[r2SCAN on r2SCAN+rVV10 geometries] O-covered W(110) (0.50 ML, threefold sites, 2×1), N atom (in C2H6N; bonded to 2 C, and to 2 W of the surface) of the adsorbed product of the step SiMe3(NMe2) → SiMe3* + NMe2*, surface coverage 0.88 nm⁻² (remark: the product may have lower forms): Bader charge of N (ground state) = -1.22 e, Bader charge of N (with the core hole, counting its charge) = -1.19 e, adsorbate's gain of Bader electrons with the core hole (which overstates the charge transfer) = 0.56
[PBEsol on HSE06 geometries] boron nitride (BN) in F-43m, C_{N}–V_{B}, q = -1, S = 1/2, approximate Cs symmetry: net spin on all the B atoms = 0.02 electrons, net spin on all the C atoms = 0.02 electrons, net spin on all the N atoms = 0.96 electrons
[HSE06-D3(BJ)//r2SCAN+rVV10 with a CCSD(T) cluster correction] α-cristobalite SiO2(101) with 4.9 single silanols per nm², reaction Si-O-H* + InMe3 → Si-O-InMe2* + CH4 (next cycle's ligand exchange; following O-H* + SiCl4 → O-SiCl3* + HCl and then O-SiCl3* + H2O → O-SiCl2(OH)* + HCl and then O-SiCl2(OH)* + H2O → O-SiCl(OH)2* + HCl and then O-SiCl(OH)2* + H2O → O-Si(OH)3* + HCl; the grafted Si is bonded to one O of the surface), 1.63 nm² cell (remark: not checked against measurements): adsorption energy before reaction (negative if bound) = -0.94 eV, reaction energy (from the separated reactants to the separated products) = -1.58 eV, reaction energy (from the separated reactants to the adsorbed products, before desorption) = -1.74 eV, desorption energy of the gaseous product = 0.16 eV
[r2SCAN on HSE06 geometries] baddeleyite-type hafnia, Nb_{Hf}–V_{O}, charge -1, spin 1, on the O site with 4 Hf at a mean 2.20 Å, about C1 symmetry, nucleus: Hf with 7 O at 2.04 to 2.26 Å, 3.41 Å from the atom with the most spin: net spin on the atom (in its Voronoi cell) = 0.009 electrons
[RPBE on rescaled rev-vdW-DF2 geometries] a layer of atomic F on the Al/Ru-terminated RuAl(110) surface, 5.3 F atoms/nm² (remark: the same calculation in rev-vdW-DF2 missed its lab check on pure metals): mean adsorption energy per F atom (F taken from gaseous HF minus ½ H2, negative if exothermic) = -0.69 eV
[HSE06 on r2SCAN geometries] a-InGaO (In:Ga = 1:2), O atom (bonded to 1 In and 2 Ga; 2.86 Å from the defect) at interstitial H (charge -1; as H on metal; nearest metals Ga at 1.6 Å, Ga at 2.2 Å, Ga at 2.6 Å, In at 2.8 Å and Ga at 3.1 Å) (remark: such values missed their lab check; a learned potential made the glass; usually not the lowest form at this charge): quadrupole coupling C_Q of ¹⁷O = 4.36 MHz
[harmonic transition-state theory on optB88-vdW//rev-vdW-DF2] the reaction Si2H6* → 2 SiH3* on Si-terminated PtSi(011) (axes b < a < c) precovered with 15.8 Si per nm², 1.58 nm² cell (remark: the same calculation in rev-vdW-DF2 missed its lab check on clean surfaces' barriers; the search may have missed a lower arrangement of the layer): log10 of the forward rate constant in s⁻¹ (200 °C) = 1.3, log10 of the forward rate constant in s⁻¹ (300 °C) = 3.1, log10 of the forward rate constant in s⁻¹ (400 °C) = 4.5, log10 of the reaction probability per collision from the gas (300 °C) = -7.7
[r2SCAN+rVV10] OH/H:4H-SiC(000-1), with each top-layer C bonded to a single H, 1.02 intact molecules per nm² (remark: a bond of the surface opens): net Bader charge on the adsorbate = -0.85 e, vacuum level shift on adsorption = 0.29 eV, magnitude of the adsorbate's Hirshfeld spin moment = 0.00 μB
[PBEsol on HSE06 geometries] zircon-type hafnium silicate, Al_{Si}–F_{O}, charge +1, spin 1/2, about C1 symmetry, nucleus: F with 1 Al at 1.73 Å and 2 Hf at 2.19 to 2.48 Å, part of the defect, 2.78 Å from the atom with the most spin (remark: in a test radical the isotropic part was over 25% off the all-electron value): isotropic ¹⁹F hyperfine coupling a = -4.51 MHz, axial ¹⁹F hyperfine coupling b (A∥ = a + 2b) = 5.64 MHz
[GGA-PBEsol] β-Si3N4(0001) with 6.0 NH2 and 6.0 NH per nm², band of the free N-H stretch of hydrogen-bonded NH2 bonded to Si (the lower in wavenumber of 2 such; one mode per cell) at the reacting site after the step N-HfCl(NH2)2* + NH3 → N-Hf(NH2)3* + HCl (earlier: HfCl4 binds at N-H and loses Cl as HCl, then NH3 replaces the grafted group's Cl with NH2, releasing HCl (twice)), 1.5 nm² cell (remark: not checked against measurements; the product may have lower forms): infrared intensity (per cell, field normal to the surface) = 0.0 km/mol
[HSE06 (partly with r2SCAN force constants) + T-matrix and Boltzmann transport] wurtzite indium nitride, Ta_{In}, charge state +2, free-carrier scattering neglected, directionally averaged (remark: the same calculation in r2SCAN missed its lab check on dopants that give free carriers; the defect's scattering is probably a little low; from a small supercell, whose images affect the defect strongly): threshold defect concentration (lowering the lattice thermal conductivity at 300 K by 10%) = 9.9e+18 cm⁻³, threshold defect concentration (lowering the lattice thermal conductivity at 300 K by 50%) = 1.5e+20 cm⁻³
[HSE06-D3(BJ)//r2SCAN+rVV10] CaF2(111), reaction Ca* + 2 F* + HNMe2(g) → Ca vacancy + CaF(NMe2)(g) + HF(g) at a top Ca atom (originally bonded to 7 F), 1.52 nm² cell (remark: r2SCAN+rVV10 missed its lab check on which materials etch): overall reaction energy per atom removed = 8.06 eV
[GGA-PBEsol] Pd2In in Pnma (remark: not checked against measurements): squared Drude plasma energy (along a) = 11.5 eV², squared Drude plasma energy (along b) = 25.7 eV², squared Drude plasma energy (along c) = 39.5 eV²
[TASK on r2SCAN+rVV10 geometries] ferroelectric o-phase (Pca21) HfO2 (111) layer between two grounded Ru (0001) contacts, 6 cation planes thick, hcp Ru strained to fit the film, abrupt single-domain model, polarization counted from cubic fluorite, with 1/2 O added and 1/2 H added for each outermost cation at its top interface (remark: not checked against measurements): difference between the polarities in the two interfaces' mean electron barrier (polarized up minus down) = -0.19 eV
[r2SCAN with half a core hole] amorphous In-Ga-Zn oxide (In:Ga:Zn = 1:3:6), O atom (neighbours Zn at 1.89 Å (which has 4 O), Zn at 1.90 Å (4 O), Zn at 2.05 Å (4 O), Zn at 2.05 Å (4 O)), defect-free, quenched sample 7, 1 eV broadening, energy scale calibrated to ZnO's measured peak (remark: not checked against measurements; a learned potential made the glass): peak cross-section of the O K-edge absorption (1st of 5 peaks) = 1.22 Mb, peak cross-section of the O K-edge absorption (2nd of 5 peaks) = 1.06 Mb, peak cross-section of the O K-edge absorption (3rd of 5 peaks) = 0.62 Mb, peak cross-section of the O K-edge absorption (4th of 5 peaks) = 0.69 Mb, peak cross-section of the O K-edge absorption (5th of 5 peaks) = 0.69 Mb
[optB88-vdW//rev-vdW-DF2] formation of adsorbed Cp and H from adsorbed cyclopentadiene on the NiAl(100) slab terminated by aluminum (remark: the same calculation in rev-vdW-DF2 missed its lab check): activation barrier from the adsorbed reactant = 1.18 eV, energy of the transition state relative to the gas-phase reactant = -1.59 eV
[r²SCAN] a-InGaO (In:Ga = 1:5), O atom (of a hydroxyl; neighbours Ga at 1.99 Å (which has 5 O), Ga at 1.99 Å (4 O), Ga at 2.03 Å (5 O); H at 0.998 Å; 1.0 Å from the defect) at an O vacancy with two H 4.2 and 7.2 Å away (charge +2; as one H on metal and a hydroxyl; the missing O was bonded to 3 Ga; the metals nearest to the vacant site are Ga at 1.9 Å, Ga at 2.2 Å, Ga at 2.3 Å, Ga at 3.0 Å and Ga at 3.0 Å) (remark: such values missed their lab check; a learned potential made the glass): quadrupole coupling C_Q of ¹⁷O = -4.08 MHz, field-gradient asymmetry η = 0.52
[GGA-PBEsol] 7 atomic planes of B1 TaN(111), N-terminated, between CsCl-type RhAl(110) electrodes, lowest layer named first, shared in-plane supercell holding 8:12:8 surface cells, peak strain 2.9%, angle between close-packed rows across the lower interface 7°, across the upper 7° (remark: the same calculation in r2SCAN missed its lab check; an idealized interface; a layer is distorted or partly rebuilt; this functional has a lower form; counted to the lower form of the bare face): work of adhesion (between the lower RhAl and the TaN) = 1.17 J/m², work of adhesion (between the TaN and the upper RhAl) = 1.16 J/m²
[r2SCAN on r2SCAN+rVV10 geometries] vitreous GeS2, one Ne atom (remark: not checked against measurements; a learned potential made the glass; in some cells the top is approximate, as no saddle converged, or a lower site may be missing, or the barrier is only a lower bound for its path): barrier to diffusion (highest point of the easiest path through the glass, relative to the lowest site, median over 5 cells) = 0.31 eV
[r2SCAN+rVV10] porous OSG low-k dielectric (SiCOH) with Si:CH3 = 3:2 (represented by Si27C18O45H54), reaction Si-CH3 + HBr → Si-Br + CH4 of one molecule with one Si-CH3 bond, for one 1.84 Å Si–C bond selected for low transition-state energy, attacked Si coordinated by 3 O and 1 C, leaving C by 3 H and 1 Si, at 111°, 111° and 112° to the breaking bond (remark: the glass is a bond-switching model): zero-point correction to the energy of the molecule beside the bond before it reacts (relative to the free gas and the empty glass) = 0.04 eV, zero-point correction to the transition-state energy (relative to the free gas and the empty glass) = 0.08 eV, zero-point correction to the reaction energy (from the free gas and the empty glass, with the by-product removed to the gas) = 0.08 eV
[PBEsol on HSE06 geometries] pseudomorphic Si0.5Ge0.5/Si(001), Ge vacancy (charge -2; 4.9 Å into the Si0.5Ge0.5 from the interface; nearest its centre are Si at 1.2 Å, Si at 2.1 Å and Ge at 2.1 Å) in a stack (remark: atoms' shifts narrowly missed their lab check; one small model of the interface): initial-state Ge 2p binding-energy shift caused by the defect (mean over 2 atoms 3.7 Å from the defect's centre) = -0.32 eV, initial-state Ge 2p binding-energy shift caused by the defect (one atom 3.8 Å from the defect's centre) = -0.34 eV, initial-state Si 2p binding-energy shift caused by the defect (mean over 2 atoms 3.8 Å from the defect's centre) = -0.46 eV, initial-state Si 2p binding-energy shift caused by the defect (mean over 3 atoms 3.9 Å from the defect's centre) = -0.49 eV, initial-state Si 2p binding-energy shift caused by the defect (one atom 4.0 Å from the defect's centre) = -0.53 eV, initial-state Si 2p binding-energy shift caused by the defect (one atom 4.5 Å from the defect's centre) = -0.36 eV
[DD-RSH-CAM] rhombohedral LAO in R-3c, W_{i} (remark: a lower state may be missing; spin-orbit coupling matters here, and is left out; less sure for a partly filled d or f shell; r2SCAN misplaces the host's 4f levels; the host's gap may be too wide; the guest may have taken a host atom's site; this method missed its lab check): transition level above valence band (+5/+4) = 3.29 eV, transition level below conduction band (+5/+4) = 3.13 eV, transition level above valence band (+4/+2) = 3.66 eV, transition level below conduction band (+4/+2) = 2.75 eV
[r2SCAN on r2SCAN+rVV10 geometries] surface-hydroxylated bixbyite-structured In2O3(111) bearing 3.4 bridge-bonded OH per nm², reacted acetic acid (split into C2H3O2 (on In) and H (on O)), surface coverage 0.56 nm⁻² (remark: other products may be lower): shift of the vacuum level by the adsorbate (relative to the adsorbate-free surface) = -0.06 eV
[RPBE on rescaled r2SCAN geometries] iridium (Ir) in Fm-3m, decohesion at a (111) layer of interstitial boron atoms, B areal density 3.91 nm⁻², i.e. 1 per 4 in-plane primitive cells, uncharged cell, interlayer spacing 2.22 Å at the cut (remark: not checked against measurements): change in the rigid work of separation per B atom (from the pure crystal's) = -0.71 eV, peak traction (in rigid separation, estimated at r2SCAN's peak opening) = 32.4 GPa, relative change in the peak traction (from the pure crystal's, estimated at r2SCAN's peak opening) = -13.2 %
[RPBE on rescaled r2SCAN geometries] Re in P63/mmc, interstitial N, most stable site, N next to 6 Re, N taken from NH3 with release of H2 (remark: the same calculation in r2SCAN missed its lab check on heats of solution): solution energy (without zero-point energy) = 1.51 eV, solution energy (with zero-point energy from r2SCAN) = 1.12 eV
[r²SCAN] tantalum trialuminide (TaAl3) in I4/mmm, D022 structure, uniaxial tension along [001] at a constant hydrostatic pressure of 8 GPa, all other stress components relaxed, stress and strain measured from the hydrostatic state (remark: past the first instability in r2SCAN): strain enthalpy (at 17.5% tensile strain) = 352.5 meV/atom, strain enthalpy (at 20% tensile strain) = 438.9 meV/atom, strain enthalpy (at 22.5% tensile strain) = 528.6 meV/atom, strain enthalpy (at 25% tensile strain) = 620.5 meV/atom, strain enthalpy (at 27.5% tensile strain) = 713.1 meV/atom, strain enthalpy (at 30% tensile strain) = 805.3 meV/atom
[B3LYP-D4/C-PCM] the first transition state in the aqueous cleavage of the Si-O bond of Si(OH)F2-OH by H3PO4 with H3O⁺, 3 further explicit waters, etchant at 1 mol/L, its parts already together, associative path; at this point: Si-O forms: Si-O distance (bond to the leaving group) = 1.633 Å, magnitude of the imaginary frequency = 54 cm-1, Si-O distance (forming bond) = 2.633 Å, angle between the forming bond and the bond to the leaving group = 76 degrees
[LDA] cation-deficient wurtzite Zn0.67Mg0.33O with 4.17% of cation sites vacant to compensate Sc on 8.33% of cation sites, zero external stress, random alloy modelled by one Zn26Mg16Sc4O48 SQS, no domain walls (remark: not checked against measurements): piezoelectric constant e31 = -0.36 C/m², piezoelectric constant e15 = -0.34 C/m², piezoelectric constant e31,f of a clamped film = -2.71 C/m²
[HSE06 on r2SCAN geometries] a-InZnO (In:Zn = 1:5), Zn atom (bonded to 5 O at 1.97 to 2.26 Å), non-defective cell, melt-quench realization 5 (remark: such values missed their lab check; a learned potential made the glass): quadrupole coupling C_Q of ⁶⁷Zn = -18.8 MHz
[PBEsol on HSE06 geometries] orthorhombic-phase (100) Hf0.5Zr0.5O2 on top of a-SiO2, O vacancy with 2 La in place of Zr and Hf beside it (charge 0; 0.8 Å into the orthorhombic Hf0.5Zr0.5O2 from the interface; nearest its centre are La at 1.6 Å, O at 1.7 Å and La at 1.9 Å) in a stack (remark: atoms' shifts narrowly missed their lab check; one small model of the interface; the alloy is an ordered stand-in): initial-state O 1s binding-energy shift caused by the defect (one atom 3.8 Å from the defect's centre, the lower in value of 2 sorts there) = -0.26 eV, initial-state O 1s binding-energy shift caused by the defect (one atom 3.8 Å from the defect's centre, the higher in value of 2 sorts there) = 0.26 eV, initial-state Si 2p binding-energy shift caused by the defect (one atom 3.9 Å from the defect's centre) = -0.11 eV, initial-state O 1s binding-energy shift caused by the defect (one atom 4.0 Å from the defect's centre) = 0.08 eV, initial-state O 1s binding-energy shift caused by the defect (one atom 4.1 Å from the defect's centre) = -0.16 eV, initial-state O 1s binding-energy shift caused by the defect (one atom 4.3 Å from the defect's centre) = -0.38 eV
[LAK on r2SCAN geometries] a-In–Ga–Zn–O with cation ratio In:Ga:Zn = 1:1:2, In atom (bonded to 5 O; 3.02 Å from the defect) at interstitial H (charge +1; as a hydroxyl; nearest metals Zn at 2.4 Å, In at 2.6 Å, In at 2.7 Å, Zn at 2.9 Å and Zn at 3.0 Å) (remark: such values missed their lab check, which had only other elements; a learned potential made the glass): quadrupole coupling C_Q of ¹¹⁵In = 213 MHz
[r²SCAN] a-In–Ga–Zn–O with cation ratio In:Ga:Zn = 1:3:2, O atom (bonded to 2 Ga and 1 Zn at 1.83 to 1.93 Å), non-defective cell, melt-quench realization 8 (remark: such values missed their lab check; a learned potential made the glass; the sign means little, as η is near 1): quadrupole coupling C_Q of ¹⁷O = 4.73 MHz, field-gradient asymmetry η = 0.99